## an extra Hf atom in amorphous HfO2, charge +4, mean over cells
r²SCAN results
remark: a learned potential made the glass
Bader charge of Hf (at the start of migration): 2.70 e
net spin moment (at the start of migration): 0.0 μB
distance from Hf to its nearest atom (at the start of migration): 2.01 Å
strain energy of the glass (at the start of migration): 7.53 eV

## single interstitial Hf atom in a-InGaZnO4, q = +4, mean over supercells
r²SCAN results
remark: a learned potential made the glass
Bader charge of Hf (at the start of migration): 2.73 e
net spin moment (at the start of migration): 0.0 μB
distance from Hf to its nearest atom (at the start of migration): 2.01 Å
strain energy of the glass (at the start of migration): 7.22 eV

## an extra Hf atom in amorphous TaC, relaxed from the largest voids, mean over sites
r²SCAN results
remark: a learned potential made the glass
Bader charge of Hf (at rest): 1.69 e
Bader volume of Hf (at rest): 12.7 Å³
magnetic moment of Hf (at rest): 0 μB
distance from Hf to its nearest atom (at rest): 2.18 Å

## wurtzite AlN [P63mc], Ga on Al's site next to Hf on Al's site, charge +1, atom: Hf with 5 N at 2.02 to 2.91 Å, part of the defect
r²SCAN results
Bader charge of Hf (ground state): 2.25 e

## moly disilicide [I4/mmm, no. 139], vacancy-mediated hafnium diffusion, substituting for Mo, as a complex with a vacant Mo site
r²SCAN results
Bader charge of Hf (at the transition state): 1.19 e
magnetic moment of Hf (at the transition state): 0 μB
relaxation volume (at the transition state): 13.4 Å³
shortest Hf-Si distance (at the transition state): 2.55 Å
shortest Hf-Mo distance (at the transition state): 3.22 Å

## fluorinated monoclinic HfO2(-111), with 18.3 F per nm², surface Hf atom (bonded to 5 F and 2 O, and to Cl of the adsorbate; 1.1 Å below the adsorbate-free surface's top heavy atom) beside intact adsorbed AlCl3, coverage 0.76 per nm²
r²SCAN on r²SCAN+rVV10 geometries results
remark: the surface is metastable, as it has a lower form; a bond of the surface opens
Bader charge of Hf (ground state): 2.78 e

## clean Ru(0001), Hf atom (bonded to 4 O, and to Ru of the surface) of intact adsorbed Hf(OiPr)4, areal coverage of 0.63 per square nanometer
r²SCAN on r²SCAN+rVV10 geometries results
Bader charge of Hf (ground state): 2.29 e
Bader charge of Hf (with the core hole, counting its charge): 2.13 e
adsorbate's gain of Bader electrons with the core hole (which overstates the charge transfer): 0.98

## HfZrO4 [Pc], F on O's site next to La on Hf's site, polar orthorhombic phase, Hf and Zr in alternate (001) planes, charge 0, on the O site with 2 Hf at 2.04 to 2.13 Å and 1 Zr at 2.17 Å
r²SCAN results
Bader charge of Hf (one atom 3.0 Å from the defect's centre): 2.66 e
Bader charge of O (one atom 3.2 Å from the defect's centre): -1.35 e
Bader charge of O (mean over 3 atoms 3.3 Å from the defect's centre): -1.33 e
Bader charge of Zr (one atom 3.3 Å from the defect's centre): 2.65 e
Bader charge of O (one atom 3.4 Å from the defect's centre): -1.32 e
Bader charge of O (one atom 3.7 Å from the defect's centre): -1.32 e

## amorphous Si2N2O with 1.7 NH2, 3.4 OH and 3.4 NH per nm², Hf atom (bonded to 4 F, and to 2 N of the surface) of intact adsorbed HfF4, coverage 0.85 per nm²
r²SCAN on r²SCAN+rVV10 geometries results
remark: one small patch, and a learned potential made the glass; the surface is metastable, as it has a lower form
Bader charge of Hf (ground state): 2.72 e
Bader charge of Hf (with the core hole, counting its charge): 2.95 e
adsorbate's gain of Bader electrons with the core hole (which overstates the charge transfer): 0.24

## amorphous SiO2 surface with OSiMe3 and OH densities of 2.1 and 2.1 nm⁻², respectively, Hf atom (bonded to 4 I, and to 2 O of the surface) of intact adsorbed HfI4, areal coverage of 0.69 per square nanometer
r²SCAN on r²SCAN+rVV10 geometries results
remark: one small patch, and a learned potential made the glass; the surface is metastable, as it has a lower form
Bader charge of Hf (ground state): 2.13 e
Bader charge of Hf (with the core hole, counting its charge): 1.92 e
adsorbate's gain of Bader electrons with the core hole (which overstates the charge transfer): 0.17

## cubic yttrium sesquioxide, oxygen vacancy paired with a hafnium atom occupying an yttrium lattice site, charge -1, on the Y site with 6 O at 2.25 to 2.33 Å, atom: Hf with 5 O at 2.07 to 2.39 Å, part of the defect
r²SCAN results
remark: the vacancy's electrons may be shared out unevenly
Bader charge of Hf (ground state): 1.58 e

## RuTi [Pm-3m, no. 221], vacancy-mediated hafnium diffusion, substituting for Ti, as a complex with a vacant Ti site
r²SCAN results
Bader charge of Hf (at the transition state): 1.49 e
magnetic moment of Hf (at the transition state): 0 μB
relaxation volume (at the transition state): 3.6 Å³
shortest Hf-Ru distance (at the transition state): 2.45 Å